compound	space group	system	method	remark	result
monoclinic Sr3IrO6	P21/c	-	Boltzmann equation in the hybrid HSE06	-	share of the lattice thermal conductivity that is tunnelling between modes at 300 K by the Boltzmann equation in HSE06 19.00 %; mean width of the phonons, as a share of their frequency, at 300 K by the Boltzmann equation in HSE06 3.80 %
rhombohedral Ba3Sr4O7	R-3m	temperature: 300	r2SCAN	-	lattice thermal conductivity along c at 300 K by the Boltzmann equation in r2SCAN 3.47 W/(m K)
monoclinic CaGeTe2	Pm	-	AMSET without the carriers' screening of phonons (r2SCAN's bands fitted to HSE06's, with spin-orbit coupling)	-	share of polar phonons in the pure crystal's scattering of electrons at 300 K 86 %; ratio of the best axis's peak power factor with electrons at 300 K by AMSET to the worst axis's at that doping 2.8; peak power factor with electrons at 300 K by AMSET along the best axis 10.3 μW/(cm K²); conductivity with 10¹⁹ electrons per cm³ at 300 K by AMSET 130 S/cm; mobility with 10¹⁹ electrons per cm³ at 300 K by AMSET 81 cm²/(V s)
CaIn5O8	F-43m	-	r2SCAN	-	root-mean-square Fermi velocity 6.38 10⁵ m/s
rhombohedral Dy2Cr2Fe12Al3(21-31) surface	R-3m	-	r2SCAN	-	surface energy 1.9 J/m²
rhombohedral YScO2	R-3m	-	Meep, on r2SCAN	-	wire-grid extinction ratio at 365 nm 6.2 dB; wire-grid transmittance at 365 nm 68 %
Li5AsSe4Br2	Amm2	-	a fit to the RPA's screening (on r2SCAN's bands)	-	inverse range of the screening 1.15 Å⁻¹
MgZrI6	P-31c	-	r2SCAN+rVV10, averaged at 300 K	-	mean hole mass 1.26 mₑ
tetragonal MnSn4	I4/mmm	no spin	r2SCAN+rVV10	-	volume 23 Å³ per atom
triclinic Cu2InAlSe2S2	P1	-	HSE06	-	calculated least direct gap 1.77 eV
triclinic Bi4O7	P-1	-	r2SCAN+rVV10	-	density 9.32 g/cm³; energy above competing phases -9 meV/atom; cohesive energy 4.00 eV/atom
Co2Al3	P-3m1	(01-12) surface	r2SCAN	-	surface energy 2.0 J/m²
ZnBe3Se4	I-42m	-	r2SCAN	-	energy of formation -0.9 eV per atom
monoclinic SrCuCdF7	P21/c	-	r2SCAN+U	-	shear modulus 21 GPa; Young's modulus 58 GPa
tetragonal Zr5Ni4Al(201) surface	P4/m	no spin	r2SCAN	-	surface energy 1.8 J/m²
cubic Rh2HfSi	Fm-3m	-	r2SCAN	-	lowest optical vibration at Γ -11 cm⁻¹; highest vibration at Γ, without the longitudinal shift 222 cm⁻¹
cubic cesium hexabromostannate (Cs2SnBr6)	Fm-3m	-	HSE06	-	energy of formation -1.4 eV per atom
trigonal Sb2S	P-3m1	-	r2SCAN+D4	-	shear modulus 20 GPa; Young's modulus 50 GPa
hexagonal ScInO3	P63cm	temperature: 300	Boltzmann equation in PBEsol	-	mean lattice thermal conductivity at 300 K by the Boltzmann equation in PBEsol 2.28 W/(m K); lattice thermal conductivity in its worst direction at 300 K by the Boltzmann equation in PBEsol 1.86 W/(m K); ratio of the best direction's lattice thermal conductivity to the worst's at 300 K by the Boltzmann equation in PBEsol 1.67; mean width of the phonons, as a share of their frequency, at 300 K by the Boltzmann equation in PBEsol 5.85 %; share of the lattice thermal conductivity that is tunnelling between modes at 300 K by the Boltzmann equation in PBEsol 29.61 %
hexagonal vanadium diselenide (VSe2)	P-6m2	-	r2SCAN+rVV10	the magnetic order is undecided	largest atomic moment 1.05 μB; magnetisation 0.00 T; lead of parallel spins over the best other order -2 meV per magnetic atom
orthorhombic AgHgAsO4	Cmcm	-	r2SCAN	-	net moment 0.0 μB per atom
SnTeS	P21/c	(100) surface	r2SCAN+rVV10	-	ionization potential 5.7 eV
orthorhombic CaY2O4(001) surface	Pnma	-	r2SCAN	-	ionization potential 6.0 eV
2H-silver ferrite	P63/mmc	-	Boltzmann equation in r2SCAN+U	without scattering by spins	ratio of the best direction's lattice thermal conductivity to the worst's at 300 K by the Boltzmann equation in r2SCAN+U 1.52; lattice thermal conductivity in its worst direction at 300 K by the Boltzmann equation in r2SCAN+U 17.87 W/(m K); mean lattice thermal conductivity in r2SCAN+U at 300 K 20.99 W/(m K)